First-principles data

B₂CoV [Amm2] / r²SCAN / calculated bandgap energy 0.00 eV
Cs₈Se₃ [Pm3̄m] / HSE06 / calculated bandgap energy 0.21 eV
Cl₃Tl [P6₃/m] / HSE06 / calculated bandgap energy 2.90 eV
BaS₄Sn₃ [R3m] / r2SCAN+rVV10 / calculated bandgap energy 0.32 eV
In₅LaRu [P4/mmm] / r²SCAN / calculated bandgap energy 0.00 eV
CsTlTa2S6 [P3m1] / HSE06 / calculated bandgap energy 0.88 eV
AgFe₂GaTe₄ [I4̄2m] / HSE06 / calculated bandgap energy 1.90 eV
RbSbTe2 [R-3m] / DD-r2SCANH with spin-orbit coupling / calculated bandgap energy 1.07 eV
ordered CsK₁.₅Na₀.₅P [P6̄m2] / r²SCAN / calculated bandgap energy 0.50 eV
BaLa2S4 [Cmcm] / r²SCAN / calculated bandgap energy 2.01 eV
F₁₁O₂P₃ [P1] / r2SCAN+D4 / calculated bandgap energy 6.86 eV
Hf2IrGe [Pmc21] / r²SCAN / calculated bandgap energy 0.00 eV
Co₂CuO₄ [P2/m] / r²SCAN / calculated bandgap energy 0.00 eV; vs lab value: Co2CuO4 (spinel, Fd-3m): optical gap = 1.38 eV (powder, direct transition, 32 nm crystallites, diffuse reflectance)
BeCo₂Si [P4/mmm] / r²SCAN / calculated bandgap energy 0.00 eV
AgLi₂P [P6₃/mmc] / HSE06 / calculated bandgap energy 0.00 eV
Li2CuAs [F-43m] / HSE06 / calculated bandgap energy 1.43 eV
FeMoBr2Cl4 [C2/c] / r2SCAN+U+rVV10 / calculated bandgap energy 1.76 eV
Fe2OBr4 [C2/m] / r2SCAN+U+rVV10 / calculated bandgap energy 2.20 eV
ordered CsHg₀.₅Cd₀.₅Cl₃ [Fm3̄m] / HSE06 / calculated bandgap energy 1.74 eV
F₄LiY [P3] / r2SCAN0 / calculated bandgap energy 11.85 eV; vs lab value: F4LiY (scheelite, I41/a): band gap = 10.0 eV
RbSb2Se4 [P-1] / HSE06 / calculated bandgap energy 1.59 eV
AlCrLi₂O₄ [P2/m] / r2SCAN+U / calculated bandgap energy 3.81 eV
NaS₂Sc [R3̄m] / HSE06 / calculated bandgap energy 2.71 eV
H₉K₃Mn₂Os [P6₃/mmc] / r2SCAN+rVV10 / calculated bandgap energy 1.32 eV
CoLi₄O₆Sn [C2] / r2SCAN+U / calculated bandgap energy 1.98 eV
Al₂P₄Sr₃ [C2/c] / HSE06 / calculated bandgap energy 1.97 eV
BaMg₂Sb₂ [P3̄m1] / r2SCANh / calculated bandgap energy 1.59 eV
CsF₇Ti₂ [P4/mmm] / HSE06 / calculated bandgap energy 0.58 eV
WS2 [P63/mmc] / HSE06+D3 / calculated bandgap energy 1.29 eV; vs lab value: band gap = 1.35 eV (indirect, bulk)
BaO₆TiW [P6₃22] / HSE06 / calculated bandgap energy 4.50 eV
K2AsO2(N3) [Ama2] / HSE06 / calculated bandgap energy 4.27 eV
Cl₂Pd₃S₄ [C2/m] / HSE06 / calculated bandgap energy 1.30 eV